DFT results

GeSi3O8 (space group P-4), +2% [100] uniaxial strain by GLLB-SC => effective mass of electrons 0.69 m₀
Na2Li3F5 (space group I4/mmm), +3% biaxial strain parallel to (001), zero out-of-plane strain by PBEsol => effective mass of electrons 0.77 m₀
ilmenite-type MgGeO3 (space group R-3) by LDA => effective mass of electrons 0.36 m₀
Cd5Se2Te3 (space group I-4m2), under an applied pressure of 1 GPa by PBE => effective mass of electrons 0.05 m₀
Ga3PAs2 (space group Imm2) by TPSS => effective mass of electrons 0.05 m₀
WMo3S8 (space group P63/mmc) by PBE+D3(BJ) (remark: doubtful) => effective mass of electrons 0.61 m₀
NaSb2NbO6 (space group P4mm), under an applied pressure of 2 GPa by rev-vdW-DF2 => effective mass of electrons 0.55 m₀
SiS2 (space group P6222) by r2SCAN => effective mass of electrons 0.34 m₀
Cs2Pb2Cl3Br3 (space group P-4m2) by PBE+D3(BJ) => effective mass of electrons 0.23 m₀
BiFeO3 (space group P4mm), +1.6% biaxial strain in the (001) plane, other dimensions held by LDA+U => effective mass of electrons 0.32 m₀
Sn2SSe3 (space group P-3m1) by PBE+D3(BJ) => effective mass of electrons 0.29 m₀
Sr2AlSbO6 (space group Fm-3m), at 15 GPa by PBE+D4 => effective mass of electrons 0.35 m₀